DFT results

[r2SCAN+U+rVV10] tetragonal Cs2RbMnCl6 (space group I4/mmm): Vzz(Cs) = 2.10 ×10²¹ V/m², electric field gradient asymmetry η at the cesium nucleus = 0.00, abs(CQ) for Cs = 0.174 MHz, highest-frequency Cs NQR line = 0.037 MHz, Vzz(Rb) = -3.32 ×10²¹ V/m², electric field gradient asymmetry η at the rubidium nucleus = 0.00
[r²SCAN] orthorhombic ZnGaAl4 (space group Cmcm): Vzz(Zn) = 1.20 ×10²¹ V/m², electric field gradient asymmetry η at the zinc nucleus = 0.24, abs(CQ) for Zn = 3.55 MHz, highest-frequency Zn NQR line = 1.05 MHz, Vzz(Ga) = -4.04 ×10²¹ V/m², electric field gradient asymmetry η at the gallium nucleus = 0.31
[r2SCAN+rVV10] tetragonal NbBi2 (space group I4/mcm): Vzz(Nb) = -5.69 ×10²¹ V/m², electric field gradient asymmetry η at the niobium nucleus = 0.00, abs(CQ) for Nb = 44.0 MHz, highest-frequency Nb NQR line = 7.33 MHz, Vzz(Bi) = -30.9 ×10²¹ V/m², electric field gradient asymmetry η at the bismuth nucleus = 0.41
[r²SCAN] monoclinic KB5O7(OH)2 (space group P2_1/c): Vzz(K) = -1.69 ×10²¹ V/m², electric field gradient asymmetry η at the potassium nucleus = 1, abs(CQ) for K = 2.46 MHz, highest-frequency K NQR line = 1.42 MHz
[r²SCAN] YRhTeO6 (space group P-31c): Vzz(Y) = -3.54 ×10²¹ V/m², electric field gradient asymmetry η at the yttrium nucleus = 0.00, Vzz(Rh) = -2.10 ×10²¹ V/m², electric field gradient asymmetry η at the rhodium nucleus = 0.00, Vzz(Te) = 4.95 ×10²¹ V/m², electric field gradient asymmetry η at the tellurium nucleus = 0.00
[r²SCAN] hexagonal MgNi6Ge6 (space group P6/mmm): Vzz(Mg) = -0.65 ×10²¹ V/m², electric field gradient asymmetry η at the magnesium nucleus = 0.00, abs(CQ) for Mg = 3.14 MHz, highest-frequency Mg NQR line = 0.941 MHz, Vzz(Ni) = -2.79 ×10²¹ V/m², electric field gradient asymmetry η at the nickel nucleus = 0.57
[r2SCAN+U] tetragonal cobalt sulfate (space group I-4): Vzz(Co) = 2.56 ×10²¹ V/m², electric field gradient asymmetry η at the cobalt nucleus = 0.00, abs(CQ) for Co = 26.0 MHz, highest-frequency Co NQR line = 5.57 MHz, Vzz(S) = -0.36 ×10²¹ V/m², electric field gradient asymmetry η at the sulfur nucleus = 0.00
[r2SCAN+rVV10] monoclinic C15H12BrN3O (space group P2_1): Vzz(O) = -17.7 ×10²¹ V/m², electric field gradient asymmetry η at the oxygen nucleus = 0.27, abs(CQ) for O = 11.0 MHz, highest-frequency O NQR line = 3.25 MHz, Vzz(Br) = 77.0 ×10²¹ V/m², electric field gradient asymmetry η at the bromine nucleus = 0.03
[r²SCAN] monoclinic Ta3Be2B4 (space group C2/m): Vzz(Be) = -0.03 ×10²¹ V/m²
[r²SCAN] tetragonal SrIr4Si2 (space group P4_2/mnm): Vzz(Sr) = -4.13 ×10²¹ V/m², electric field gradient asymmetry η at the strontium nucleus = 0.57, abs(CQ) for Sr = 30.5 MHz, highest-frequency Sr NQR line = 4.95 MHz, Vzz(Si) = 2.35 ×10²¹ V/m², electric field gradient asymmetry η at the silicon nucleus = 0.14
[r²SCAN] rhombohedral Ba2PdCuAl6 (space group R-3m): Vzz(Al) = -2.61 ×10²¹ V/m², electric field gradient asymmetry η at the aluminum nucleus = 0.53, abs(CQ) for Al = 9.25 MHz, highest-frequency Al NQR line = 2.64 MHz
[r²SCAN] rhombohedral Li3Y3TiS8 (space group R-3m): Vzz(Ti) = -0.37 ×10²¹ V/m², electric field gradient asymmetry η at the titanium nucleus = 0.00, abs(CQ) for Ti = 2.19 MHz, highest-frequency Ti NQR line = 0.470 MHz
[r²SCAN] double half-Heusler Ti2FeNiSb2: Vzz(Ni) = -0.50 ×10²¹ V/m², electric field gradient asymmetry η at the nickel nucleus = 0.00, abs(CQ) for Ni = 1.94 MHz, highest-frequency Ni NQR line = 0.971 MHz, Vzz(Sb) = -4.08 ×10²¹ V/m², electric field gradient asymmetry η at the antimony nucleus = 0.90
[r²SCAN] Cu2GaAl (space group Pmmn): Vzz(Cu) = -0.67 ×10²¹ V/m², electric field gradient asymmetry η at the copper nucleus = 0.40, abs(CQ) for Cu = 3.56 MHz, highest-frequency Cu NQR line = 1.83 MHz, Vzz(Ga) = -2.14 ×10²¹ V/m², electric field gradient asymmetry η at the gallium nucleus = 0.84
[r2SCAN+U] orthorhombic Ag2CuF4 (space group Cmmm): Vzz(Ag) = -7.01 ×10²¹ V/m², electric field gradient asymmetry η at the silver nucleus = 0.55, Vzz(Cu) = 26.9 ×10²¹ V/m², electric field gradient asymmetry η at the copper nucleus = 0.12, abs(CQ) for Cu = 143 MHz, highest-frequency Cu NQR line = 71.6 MHz
[r²SCAN] tetragonal TaRh2Pd (space group P4/mmm): Vzz(Pd) = -4.00 ×10²¹ V/m², electric field gradient asymmetry η at the palladium nucleus = 0.00, abs(CQ) for Pd = 63.8 MHz, highest-frequency Pd NQR line = 19.1 MHz
[r²SCAN] Ti2NbAu (space group P4/mmm): Vzz(Ti) = 1.90 ×10²¹ V/m², electric field gradient asymmetry η at the titanium nucleus = 0.32, abs(CQ) for Ti = 11.4 MHz, highest-frequency Ti NQR line = 2.41 MHz, Vzz(Nb) = -8.31 ×10²¹ V/m², electric field gradient asymmetry η at the niobium nucleus = 0.00
[r2SCAN+U] monoclinic NpBrCl2 (space group Cc): Vzz(Br) = -9.23 ×10²¹ V/m², electric field gradient asymmetry η at the bromine nucleus = 0.21, abs(CQ) for Br = 68.9 MHz, highest-frequency Br NQR line = 34.7 MHz
[r²SCAN] orthorhombic SrAu2Sb (space group Cmcm): Vzz(Sr) = -3.50 ×10²¹ V/m², electric field gradient asymmetry η at the strontium nucleus = 0.15, abs(CQ) for Sr = 25.8 MHz, highest-frequency Sr NQR line = 4.29 MHz, Vzz(Sb) = 10.1 ×10²¹ V/m², electric field gradient asymmetry η at the antimony nucleus = 0.95
[r²SCAN] hexagonal Zr3CoNiRhAl3 (space group P-6): Vzz(Zr) = 4.76 ×10²¹ V/m², electric field gradient asymmetry η at the zirconium nucleus = 0.50, abs(CQ) for Zr = 20.3 MHz, highest-frequency Zr NQR line = 5.82 MHz, Vzz(Co) = 9.63 ×10²¹ V/m², electric field gradient asymmetry η at the cobalt nucleus = 0.00
[r²SCAN] tetragonal La2NiIr4Si3 (space group P-4m2): Vzz(La) = 3.22 ×10²¹ V/m², electric field gradient asymmetry η at the lanthanum nucleus = 0.47, abs(CQ) for La = 16.0 MHz, highest-frequency La NQR line = 3.36 MHz, Vzz(Ni) = 0.00 ×10²¹ V/m²
[r²SCAN] orthorhombic MgRu2Si (space group Cmcm): Vzz(Mg) = -0.62 ×10²¹ V/m², electric field gradient asymmetry η at the magnesium nucleus = 0.95, abs(CQ) for Mg = 2.96 MHz, highest-frequency Mg NQR line = 0.791 MHz, Vzz(Ru) = 1.19 ×10²¹ V/m², electric field gradient asymmetry η at the ruthenium nucleus = 0.23
[r²SCAN] tetragonal Ca4La2As3O2 (space group I4/mmm): Vzz(Ca) = -4.09 ×10²¹ V/m², electric field gradient asymmetry η at the calcium nucleus = 0.27, abs(CQ) for Ca = 4.03 MHz, highest-frequency Ca NQR line = 0.858 MHz, Vzz(La) = -13.3 ×10²¹ V/m², electric field gradient asymmetry η at the lanthanum nucleus = 0.00
[r²SCAN] cubic MgZn4Al (space group F-43m): Vzz(Mg) = 0.00 ×10²¹ V/m², Vzz(Zn) = -2.00 ×10²¹ V/m², electric field gradient asymmetry η at the zinc nucleus = 0.00, abs(CQ) for Zn = 5.90 MHz, highest-frequency Zn NQR line = 1.77 MHz, Vzz(Al) = 0.00 ×10²¹ V/m²